Relaxed structures from a DFT study of these cases:
- an O vacancy with 2 N in place of 2 O beside it near the interface of monoclinic HfO2(001) on amorphous SiO2
- an O vacancy near the interface of monoclinic HfO2(001) on amorphous SiO2

They can include metastable forms and reference structures, such as a clean host or a free molecule. Learned potentials proposed many of the starting structures, and made any amorphous part.

A periodic cell (Hf50N2O175Si39, charge -2), relaxed in r2SCAN:
266
Lattice="11.4649 0 0 0.1224 11.5557 0 0 0 26.6217" pbc="T T T"
O 10.505 1.844 0.099
O 0.536 4.1 0.055
O 2.882 8.667 0.102
O 7.935 8.849 0.114
O 3.462 11.341 0.089
O 1.173 6.751 0.206
O 6.157 4.194 0.307
O 2.778 2.317 0.503
O 9.643 5.312 0.53
O 0.585 9.329 0.522
O 7.457 0.257 0.631
Hf 5.678 11.421 0.715
O 5.447 7.037 0.762
Hf 3.539 6.801 0.978
Hf 9.991 9.035 0.99
Hf 0.783 2.253 1.233
Hf 7.761 4.508 1.258
Hf 9.125 0.806 1.415
Hf 4.736 3.213 1.404
Hf 0.136 5.605 1.6
Hf 2.411 10.12 1.569
O 3.616 4.915 1.748
Hf 6.818 8.001 1.697
O 1.199 0.337 1.773
O 8.309 2.699 1.794
O 5.855 9.744 1.89
O 10.627 7.372 1.996
O 5.476 1.456 2.358
O 10.134 10.704 2.393
O 0.916 3.79 2.544
O 7.748 6.182 2.467
O 3.293 8.372 2.574
O 10.813 1.766 2.732
O 8.613 8.687 2.723
O 6.296 4.03 2.83
O 1.69 6.294 2.816
O 3.868 10.986 2.777
O 3.548 2.872 3.227
O 10.341 5.145 3.237
O 8.156 0.583 3.297
O 1.254 9.762 3.275
O 5.887 7.598 3.504
Hf 0.212 0.028 3.667
Hf 7.152 2.316 3.712
Hf 2.623 4.639 3.719
Hf 9.495 6.996 3.731
Hf 4.835 9.372 3.775
Hf 3.981 1.074 4.048
Hf 8.66 10.315 4.119
Hf 10.862 3.374 4.171
Hf 6.321 5.704 4.202
Hf 1.779 7.956 4.157
O 1.942 0.799 4.407
O 6.648 10.056 4.45
O 8.854 3.092 4.476
O 4.326 5.398 4.482
O 11.23 7.59 4.553
O 5.874 1.337 5.029
O 10.552 10.577 5.044
O 1.319 3.666 5.096
O 8.229 5.952 5.117
O 3.654 8.278 5.171
O 11.152 1.492 5.318
O 6.607 3.803 5.407
O 2.077 6.113 5.412
O 8.949 8.408 5.367
O 4.374 10.755 5.356
O 3.601 2.074 5.897
O 1.361 9.005 5.922
O 8.278 11.271 5.944
O 10.5 4.382 5.967
O 5.958 6.603 6.056
Hf 1.593 1.744 6.299
Hf 6.272 10.969 6.331
Hf 8.48 4.068 6.379
Hf 3.93 6.374 6.413
Hf 10.843 8.652 6.36
Hf 9.9 0.437 6.725
Hf 5.321 2.759 6.749
Hf 0.777 5.097 6.806
Hf 7.705 7.355 6.82
Hf 3.098 9.681 6.788
O 8.886 2.211 7.046
O 6.692 9.121 7.089
O 2.158 11.481 7.066
O 4.389 4.556 7.162
O 11.331 6.896 7.207
O 6.195 1.054 7.644
O 1.665 3.363 7.701
O 10.886 10.292 7.657
O 8.576 5.654 7.763
O 3.997 7.97 7.777
O 0.097 1.312 7.902
O 2.454 5.926 8.048
O 9.348 8.209 8.022
O 4.773 10.527 7.951
O 7.011 3.626 8.056
O 8.864 0.127 8.527
O 4.254 2.434 8.538
O 2.004 9.329 8.53
O 11.196 4.772 8.592
O 6.654 7.027 8.687
Hf 7.922 1.885 8.932
Hf 1.047 11.15 8.944
Hf 3.332 4.227 9.014
Hf 5.674 8.821 8.972
Hf 10.242 6.557 9.086
Hf 4.648 0.61 9.331
Hf 0.214 2.919 9.333
Hf 9.415 9.851 9.415
Hf 7.11 5.218 9.5
Hf 2.482 7.588 9.494
O 9.64 2.662 9.629
O 2.661 0.249 9.732
O 7.391 9.561 9.691
O 5.088 4.851 9.925
O 0.536 7.127 9.928
O 6.573 0.877 10.208
O 2.067 3.192 10.311
O 11.298 10.118 10.255
O 8.937 5.564 10.396
O 4.455 7.733 10.403
O 0.353 1.073 10.503
O 5.147 10.252 10.526
O 7.371 3.339 10.709
O 2.827 5.648 10.659
O 9.703 8.001 10.715
O 4.324 1.635 11.101
O 11.327 3.982 11.148
O 2.138 8.831 11.146
O 8.945 10.952 11.085
Hf 9.371 3.579 11.54
O 6.684 6.111 11.521
Hf 2.157 1.208 11.647
Hf 7.082 10.476 11.619
Hf 4.7 5.96 11.66
Hf 6.085 2.17 11.794
Hf 0.107 8.312 11.76
Hf 3.883 9.499 11.937
Hf 10.536 0.077 12.055
Hf 1.568 4.625 12.062
Hf 8.416 7.015 12.308
O 7.476 8.72 12.292
O 3.129 11.178 12.373
N 9.376 1.926 12.561
O 5.138 3.823 12.674
O 1.452 6.904 12.677
O 2.582 2.953 12.831
O 10.937 9.78 12.8
O 7.045 0.793 12.872
O 4.044 7.715 13.015
N 0.731 0.714 13.119
O 9.152 4.873 13.088
O 10.43 6.954 13.093
O 5.506 10.442 13.134
O 3.309 5.414 13.293
Si 4.008 3.055 13.601
O 0.358 4.702 13.602
Si 2.752 6.911 13.63
Si 8.594 0.928 13.734
O 4.677 1.528 13.686
Si 10.453 5.481 13.889
O 8.065 6.952 14.325
O 1.691 9.838 14.298
Si 5.192 11.553 14.273
Si 0.956 11.355 14.49
O 3.812 3.513 15.099
O 2.419 7.427 15.133
O 8.157 1.801 15.166
O 4.063 10.859 15.185
O 11.021 11.023 15.301
O 6.174 0.257 15.412
O 10.315 5.294 15.503
O 9.044 9.108 15.5
Si 1.667 8.811 15.556
O 1.729 0.485 15.707
Si 8.261 7.691 15.719
O 0.119 8.545 15.924
Si 10.442 9.711 16.022
Si 6.931 1.458 16.165
O 5.989 2.787 16.416
O 6.814 7.917 16.401
Si 2.996 11.105 16.353
Si 4.596 3.612 16.488
O 4.76 5.2 16.753
O 2.415 9.626 16.766
O 9.042 6.9 16.949
Si 10.223 5.806 17.024
O 0.166 6.461 17.489
O 3.502 0.331 17.627
O 3.558 3.017 17.569
O 4.604 7.757 17.638
O 10.229 10.079 17.579
O 7.231 0.861 17.666
Si 6.116 8.371 17.759
Si 4.214 6.201 17.904
O 6.329 9.959 17.858
O 2.639 6.058 18.147
O 9.972 4.673 18.214
Si 3.104 1.713 18.38
O 1.517 1.722 18.663
Si 1.175 6.356 18.729
Si 7.038 11.169 18.666
Si 10.046 10.565 19.079
O 4.998 5.705 19.233
O 6.673 7.746 19.176
O 10.764 0.364 19.335
O 8.456 10.764 19.367
O 1.197 7.719 19.582
Si 10.699 4.366 19.659
O 0.651 5.157 19.687
Si 0.386 1.457 19.79
O 3.939 1.791 19.753
O 5.947 11.467 19.829
O 11.005 2.816 19.966
Si 6.157 6.48 20.035
O 10.688 9.447 20.075
O 7.395 5.495 20.315
O 1.818 10.088 20.447
Si 0.688 8.911 20.515
Si 4.809 0.815 20.685
O 9.802 4.856 20.925
O 1.168 0.976 21.154
Si 8.334 5.035 21.545
O 5.473 6.853 21.473
O 3.799 11.53 21.533
O 5.815 1.721 21.559
Si 2.191 11.224 21.556
O 5.215 4.219 21.976
O 7.74 3.618 22.135
O 0.587 8.442 22.07
Si 6.239 3.028 22.381
Si 5.037 5.727 22.555
O 8.308 6.21 22.69
O 1.71 10.614 23.005
O 3.549 5.864 23.11
Si 0.753 9.332 23.41
O 6.011 5.845 23.842
O 6.075 2.53 23.923
O 10.774 9.812 23.934
Si 7.401 6.623 23.991
O 10.139 0.704 24.324
O 7.111 8.184 24.258
O 11.256 2.991 24.417
O 1.708 4.711 24.361
O 8.281 10.42 24.497
O 3.547 1.456 24.59
Si 3.219 5.211 24.57
O 1.345 8.426 24.608
O 10.705 5.506 24.758
Si 9.812 10.768 24.799
Si 4.817 2.464 24.918
O 4.138 3.92 24.933
Si 0.336 4.371 25.07
Si 11.106 1.612 25.205
O 8.147 6.038 25.307
Si 7.27 9.431 25.307
O 1.139 1.058 25.646
O 3.45 6.257 25.717
O 5.941 10.222 25.721
Si 9.688 6.229 25.784
Si 2.768 1.107 25.977
O 10.139 7.741 25.997
Si 1.383 8.238 26.209
O 5.227 1.86 26.381
O 9.981 10.771 26.412

A periodic cell (Hf50N2O175Si39, charge -1, net moment 1 μB), relaxed in r2SCAN:
266
Lattice="11.4649 0 0 0.1224 11.5557 0 0 0 26.6217" pbc="T T T"
O 10.499 1.842 0.101
O 0.534 4.094 0.052
O 2.882 8.66 0.093
O 7.938 8.847 0.118
O 3.458 11.336 0.089
O 1.175 6.745 0.205
O 6.16 4.186 0.316
O 2.782 2.312 0.507
O 9.643 5.307 0.531
O 0.588 9.323 0.515
O 7.454 0.256 0.634
Hf 5.677 11.416 0.711
O 5.457 7.032 0.753
Hf 3.549 6.797 0.963
Hf 9.995 9.028 0.985
Hf 0.784 2.247 1.225
Hf 7.767 4.501 1.261
Hf 9.127 0.797 1.41
Hf 4.735 3.206 1.399
Hf 0.138 5.598 1.592
Hf 2.411 10.112 1.558
Hf 6.825 7.994 1.692
O 1.197 0.328 1.771
O 8.313 2.692 1.807
O 3.622 4.915 1.754
O 5.863 9.736 1.895
O 10.632 7.366 2.001
O 5.479 1.455 2.364
O 10.136 10.698 2.398
O 0.919 3.785 2.541
O 7.753 6.175 2.474
O 3.295 8.366 2.569
O 10.817 1.76 2.733
O 8.618 8.679 2.728
O 6.303 4.025 2.842
O 1.686 6.286 2.822
O 3.871 10.98 2.772
O 3.548 2.865 3.226
O 10.338 5.134 3.236
O 8.156 0.572 3.299
O 1.256 9.752 3.273
O 5.887 7.585 3.502
Hf 0.215 0.019 3.659
Hf 7.158 2.306 3.711
Hf 2.628 4.633 3.709
Hf 9.5 6.985 3.727
Hf 4.84 9.363 3.763
Hf 3.987 1.068 4.037
Hf 1.781 7.948 4.145
Hf 8.667 10.307 4.112
Hf 10.864 3.366 4.162
Hf 6.327 5.697 4.199
O 1.947 0.795 4.403
O 8.859 3.074 4.494
O 4.332 5.385 4.492
O 6.656 10.041 4.457
O 11.235 7.576 4.561
O 5.878 1.326 5.036
O 10.555 10.566 5.045
O 1.318 3.656 5.094
O 8.233 5.941 5.127
O 3.658 8.264 5.167
O 11.154 1.481 5.318
O 6.615 3.794 5.426
O 2.08 6.101 5.418
O 8.954 8.396 5.377
O 4.378 10.742 5.352
O 3.608 2.072 5.895
O 1.367 8.996 5.92
O 8.283 11.272 5.946
O 10.505 4.38 5.969
O 5.965 6.601 6.063
Hf 1.6 1.744 6.281
Hf 6.281 10.959 6.32
Hf 8.49 4.06 6.383
Hf 3.938 6.363 6.405
Hf 10.852 8.642 6.355
Hf 9.907 0.428 6.716
Hf 5.325 2.748 6.744
Hf 0.781 5.092 6.794
Hf 7.713 7.345 6.815
Hf 3.11 9.665 6.766
O 8.909 2.209 7.079
O 6.704 9.112 7.099
O 2.167 11.469 7.051
O 4.403 4.55 7.174
O 11.334 6.888 7.221
O 6.205 1.045 7.655
O 1.671 3.366 7.696
O 10.89 10.287 7.652
O 8.584 5.649 7.778
O 4.008 7.962 7.777
O 0.111 1.31 7.896
O 4.781 10.518 7.943
O 9.354 8.206 8.036
O 7.027 3.614 8.092
O 2.46 5.923 8.055
O 8.865 0.111 8.539
O 4.255 2.422 8.533
O 2.011 9.314 8.52
O 11.189 4.757 8.595
O 6.666 7.016 8.706
Hf 7.931 1.869 8.941
Hf 1.078 11.139 8.899
Hf 3.345 4.22 9.008
Hf 5.674 8.805 8.96
Hf 10.242 6.544 9.087
Hf 4.667 0.596 9.306
Hf 0.222 2.921 9.314
Hf 9.41 9.842 9.407
Hf 7.124 5.21 9.514
Hf 2.488 7.576 9.484
O 2.685 0.233 9.719
O 9.656 2.599 9.692
O 7.394 9.559 9.699
O 5.104 4.829 9.944
O 0.537 7.122 9.938
O 6.574 0.866 10.231
O 11.298 10.14 10.233
O 2.061 3.187 10.301
O 8.963 5.512 10.421
O 4.45 7.724 10.405
O 0.397 1.054 10.469
O 5.145 10.236 10.517
O 2.838 5.637 10.661
O 9.702 7.988 10.719
O 7.399 3.313 10.77
O 4.32 1.651 11.076
O 2.131 8.839 11.145
O 8.951 10.947 11.139
O 11.326 3.959 11.157
O 6.693 6.116 11.528
Hf 2.205 1.211 11.616
Hf 9.398 3.544 11.576
Hf 7.073 10.462 11.594
Hf 4.704 5.957 11.661
Hf 6.055 2.172 11.799
Hf 0.109 8.292 11.754
Hf 10.648 0.067 11.904
Hf 3.875 9.493 11.93
Hf 1.572 4.624 12.059
Hf 8.415 7.013 12.32
O 7.489 8.727 12.307
O 3.171 11.192 12.376
N 9.51 1.844 12.646
O 5.142 3.843 12.676
O 1.455 6.893 12.661
O 10.929 9.811 12.742
O 2.593 2.956 12.818
O 7.101 0.825 12.897
O 4.034 7.723 13.028
N 0.76 0.696 13.064
O 9.171 4.836 13.116
O 10.434 6.945 13.095
O 5.532 10.48 13.125
O 3.309 5.413 13.303
Si 4.005 3.085 13.604
O 0.37 4.698 13.607
Si 2.743 6.91 13.635
O 4.714 1.561 13.657
Si 8.522 1.107 13.785
Si 10.468 5.478 13.906
Si 5.055 0.02 14.264
O 8.079 6.954 14.33
O 1.655 9.833 14.279
Si 0.92 11.349 14.446
O 3.782 3.489 15.11
O 2.37 7.428 15.127
O 8.121 1.868 15.222
O 4.019 10.923 15.153
O 10.915 11.053 15.157
O 6.169 0.28 15.401
O 10.333 5.31 15.518
O 9.005 9.14 15.501
Si 1.641 8.822 15.554
O 1.641 0.461 15.705
Si 8.254 7.702 15.725
O 11.554 8.615 15.94
Si 10.401 9.772 15.998
Si 6.875 1.473 16.214
Si 2.957 11.129 16.337
O 5.942 2.795 16.446
O 6.803 7.906 16.399
Si 4.548 3.627 16.508
O 4.73 5.215 16.732
O 2.422 9.633 16.742
O 9.055 6.93 16.946
Si 10.235 5.834 17.039
O 0.172 6.504 17.499
O 10.217 10.239 17.527
O 3.474 0.366 17.591
O 3.511 3.046 17.592
O 4.594 7.767 17.634
O 7.201 0.864 17.689
Si 6.108 8.371 17.76
O 6.326 9.96 17.843
Si 4.207 6.21 17.902
O 2.636 6.06 18.145
O 9.981 4.702 18.222
Si 3.078 1.724 18.392
O 1.495 1.709 18.685
Si 1.184 6.381 18.74
Si 7.02 11.155 18.684
Si 10.038 10.598 19.07
O 5.01 5.702 19.213
O 6.667 7.752 19.174
O 10.733 0.391 19.404
O 8.445 10.755 19.365
O 1.241 7.745 19.587
O 3.939 1.779 19.744
Si 10.702 4.395 19.674
O 0.651 5.189 19.697
Si 0.373 1.477 19.83
O 5.925 11.439 19.841
O 11.009 2.846 19.981
Si 6.156 6.48 20.033
O 10.695 9.431 19.992
O 7.397 5.501 20.314
O 1.798 10.13 20.449
Si 0.689 8.935 20.499
Si 4.802 0.812 20.694
O 9.802 4.882 20.935
O 1.164 1.008 21.192
O 5.825 1.722 21.543
O 5.461 6.848 21.465
Si 8.331 5.043 21.55
Si 2.181 11.246 21.577
O 3.789 11.546 21.553
O 5.216 4.215 21.97
O 7.742 3.622 22.133
O 0.558 8.471 22.053
Si 6.243 3.026 22.375
Si 5.032 5.723 22.55
O 8.301 6.216 22.695
O 1.7 10.619 23.018
O 3.543 5.852 23.104
Si 0.742 9.334 23.409
O 6.003 5.844 23.84
O 6.072 2.52 23.914
O 10.765 9.806 23.946
Si 7.393 6.621 23.996
O 10.135 0.701 24.326
O 7.105 8.181 24.264
O 11.247 2.988 24.414
O 1.707 4.7 24.36
O 8.274 10.422 24.505
O 3.546 1.449 24.589
Si 3.219 5.199 24.563
O 1.338 8.415 24.597
O 10.703 5.503 24.757
Si 9.806 10.767 24.804
Si 4.818 2.456 24.912
O 4.14 3.912 24.936
Si 0.333 4.367 25.066
Si 11.1 1.612 25.204
O 8.142 6.035 25.312
Si 7.267 9.427 25.31
O 1.136 1.066 25.656
O 3.45 6.247 25.71
O 5.937 10.214 25.729
Si 9.684 6.223 25.782
Si 2.768 1.105 25.976
O 10.139 7.733 26.003
Si 1.383 8.229 26.198
O 5.227 1.852 26.379
O 9.977 10.771 26.42

A periodic cell (Hf50N2O175Si39, charge -1, net moment 1 μB), relaxed in r2SCAN:
266
Lattice="11.4649 0 0 0.1224 11.5557 0 0 0 26.6217" pbc="T T T"
O 0.534 4.092 0.048
O 10.499 1.841 0.097
O 2.88 8.656 0.086
O 7.939 8.846 0.112
O 3.457 11.334 0.083
O 1.172 6.744 0.196
O 6.163 4.183 0.308
O 2.782 2.31 0.503
O 9.646 5.308 0.525
O 0.588 9.323 0.508
O 7.454 0.255 0.629
Hf 5.677 11.415 0.708
O 5.455 7.031 0.752
Hf 3.546 6.795 0.962
Hf 9.996 9.028 0.981
Hf 0.784 2.246 1.221
Hf 7.769 4.5 1.254
Hf 9.127 0.797 1.406
Hf 4.738 3.206 1.394
Hf 0.14 5.597 1.587
Hf 2.413 10.111 1.552
O 3.624 4.911 1.747
Hf 6.826 7.992 1.686
O 1.199 0.327 1.766
O 8.315 2.692 1.801
O 5.867 9.735 1.891
O 10.634 7.366 1.995
O 5.482 1.454 2.36
O 10.138 10.698 2.392
O 0.922 3.785 2.537
O 7.755 6.175 2.467
O 3.299 8.367 2.563
O 10.818 1.76 2.728
O 8.62 8.679 2.722
O 6.305 4.026 2.833
O 1.693 6.287 2.811
O 3.875 10.98 2.764
O 3.554 2.865 3.223
O 10.341 5.134 3.23
O 8.158 0.572 3.293
O 1.258 9.752 3.267
O 5.893 7.587 3.499
Hf 0.218 0.018 3.653
Hf 7.159 2.307 3.705
Hf 2.631 4.632 3.704
Hf 9.503 6.986 3.721
Hf 4.845 9.363 3.758
Hf 3.99 1.067 4.033
Hf 1.785 7.948 4.14
Hf 8.67 10.308 4.107
Hf 10.868 3.366 4.157
Hf 6.33 5.697 4.192
O 1.95 0.796 4.396
O 8.862 3.072 4.488
O 4.335 5.389 4.482
O 6.659 10.043 4.453
O 11.239 7.576 4.554
O 5.881 1.325 5.034
O 10.558 10.566 5.039
O 1.323 3.655 5.09
O 8.237 5.941 5.12
O 3.663 8.263 5.161
O 11.158 1.481 5.312
O 4.382 10.742 5.346
O 6.617 3.793 5.413
O 2.083 6.1 5.41
O 8.958 8.398 5.37
O 3.611 2.067 5.893
O 1.373 8.994 5.916
O 8.287 11.276 5.94
O 10.509 4.381 5.962
O 5.969 6.597 6.058
Hf 1.603 1.743 6.277
Hf 10.857 8.641 6.349
Hf 6.284 10.962 6.317
Hf 8.492 4.061 6.373
Hf 3.941 6.363 6.397
Hf 9.912 0.428 6.711
Hf 5.329 2.748 6.738
Hf 0.785 5.089 6.789
Hf 7.717 7.348 6.809
Hf 3.118 9.665 6.761
O 2.169 11.466 7.042
O 8.922 2.215 7.078
O 6.709 9.115 7.092
O 4.399 4.546 7.159
O 11.337 6.883 7.214
O 10.896 10.288 7.643
O 6.214 1.047 7.657
O 1.676 3.364 7.693
O 8.59 5.651 7.772
O 4.016 7.961 7.77
O 0.117 1.31 7.891
O 4.788 10.522 7.94
O 2.464 5.923 8.047
O 9.361 8.206 8.027
O 7.03 3.62 8.065
O 8.867 0.11 8.532
O 4.267 2.425 8.534
O 2.02 9.312 8.513
O 11.19 4.751 8.592
O 6.675 7.022 8.696
Hf 7.929 1.873 8.929
Hf 1.088 11.136 8.888
Hf 3.348 4.219 8.999
Hf 5.679 8.808 8.955
Hf 10.246 6.541 9.079
Hf 4.681 0.602 9.318
Hf 0.222 2.917 9.314
Hf 9.413 9.843 9.397
Hf 7.127 5.212 9.496
Hf 2.496 7.574 9.477
O 2.697 0.235 9.709
O 9.662 2.574 9.707
O 7.404 9.548 9.696
O 5.109 4.849 9.914
O 0.543 7.121 9.924
O 6.596 0.857 10.242
O 11.305 10.131 10.217
O 2.059 3.186 10.3
O 8.971 5.495 10.418
O 4.453 7.728 10.399
O 0.409 1.044 10.457
O 5.157 10.235 10.515
O 7.398 3.307 10.706
O 2.844 5.628 10.653
O 9.706 7.975 10.71
O 4.34 1.649 11.086
O 2.134 8.842 11.134
O 8.963 10.94 11.136
O 11.315 3.951 11.164
O 6.702 6.111 11.52
Hf 2.219 1.205 11.608
Hf 9.378 3.549 11.569
Hf 7.084 10.449 11.596
Hf 4.71 5.94 11.656
Hf 0.113 8.293 11.734
Hf 6.104 2.17 11.81
Hf 10.66 0.064 11.882
Hf 3.882 9.484 11.921
Hf 1.577 4.613 12.049
Hf 8.424 7.006 12.319
O 7.506 8.72 12.317
O 3.178 11.185 12.365
O 5.114 3.857 12.611
O 1.456 6.885 12.626
N 9.576 1.816 12.676
O 10.918 9.812 12.718
O 2.593 2.941 12.821
O 7.154 0.701 12.904
O 4.027 7.715 13.024
N 0.766 0.692 13.05
O 9.21 4.841 13.117
O 10.446 6.961 13.099
O 5.52 10.459 13.129
O 3.3 5.406 13.296
O 4.765 1.573 13.642
Si 8.23 1.751 13.634
Si 4.02 3.087 13.574
O 0.397 4.709 13.614
Si 2.73 6.903 13.617
Si 10.499 5.495 13.908
Si 5.043 0.015 14.252
O 8.081 6.941 14.328
O 1.619 9.832 14.267
Si 0.874 11.344 14.432
O 3.825 3.491 15.085
O 2.326 7.418 15.103
O 3.962 10.977 15.117
O 10.833 11.056 15.073
O 8.148 1.781 15.274
O 6.144 0.248 15.411
O 10.361 5.337 15.522
Si 1.609 8.816 15.536
O 8.964 9.146 15.508
O 1.556 0.425 15.734
Si 8.236 7.694 15.722
O 11.519 8.64 15.933
Si 10.363 9.796 15.972
Si 6.86 1.417 16.239
Si 2.913 11.118 16.322
O 6.779 7.883 16.389
O 5.948 2.754 16.46
Si 4.558 3.597 16.502
O 2.421 9.606 16.716
O 4.751 5.18 16.754
O 9.043 6.931 16.946
Si 10.238 5.854 17.043
O 0.157 6.545 17.526
O 10.212 10.306 17.492
O 3.443 0.336 17.581
O 3.495 3.011 17.557
O 4.578 7.735 17.635
O 7.197 0.818 17.708
Si 6.091 8.341 17.756
Si 4.198 6.178 17.907
O 6.309 9.929 17.853
O 2.623 6.019 18.119
O 9.987 4.709 18.215
Si 3.067 1.699 18.379
O 1.489 1.694 18.693
Si 1.191 6.38 18.745
Si 7.018 11.109 18.704
Si 10.044 10.589 19.053
O 4.98 5.685 19.236
O 6.659 7.719 19.164
O 10.719 0.382 19.435
O 8.448 10.703 19.368
O 1.305 7.734 19.603
O 3.955 1.755 19.714
Si 10.699 4.396 19.67
O 0.647 5.192 19.701
Si 0.365 1.473 19.838
O 10.725 9.397 19.925
O 5.93 11.403 19.865
O 11.004 2.846 19.971
Si 6.144 6.459 20.036
O 7.384 5.477 20.313
O 1.803 10.142 20.445
Si 0.711 8.931 20.483
Si 4.806 0.802 20.689
O 9.796 4.879 20.929
O 1.159 1.015 21.201
O 5.828 1.724 21.525
Si 8.326 5.035 21.548
O 5.466 6.843 21.471
O 3.664 0.002 21.558
Si 2.179 11.253 21.58
O 5.217 4.212 21.975
O 0.551 8.482 22.039
O 7.744 3.613 22.138
Si 6.243 3.02 22.371
Si 5.032 5.719 22.555
O 8.295 6.211 22.688
O 1.7 10.619 23.017
O 3.543 5.85 23.104
Si 0.738 9.335 23.402
O 6.002 5.841 23.845
O 6.069 2.505 23.906
O 10.762 9.807 23.939
Si 7.392 6.619 23.992
O 10.134 0.7 24.321
O 7.105 8.18 24.259
O 11.242 2.988 24.41
O 1.709 4.691 24.356
O 8.272 10.422 24.499
O 3.543 1.446 24.585
Si 3.218 5.193 24.562
O 1.334 8.413 24.588
O 10.707 5.505 24.752
Si 9.804 10.767 24.799
Si 4.816 2.449 24.908
O 4.144 3.908 24.929
Si 0.332 4.364 25.062
Si 11.098 1.612 25.2
O 8.145 6.034 25.307
Si 7.266 9.426 25.306
O 1.134 1.066 25.651
O 3.448 6.24 25.71
O 5.936 10.212 25.726
Si 9.688 6.224 25.777
Si 2.766 1.103 25.972
O 10.14 7.735 25.996
Si 1.381 8.229 26.19
O 5.227 1.848 26.374
O 9.976 10.77 26.414
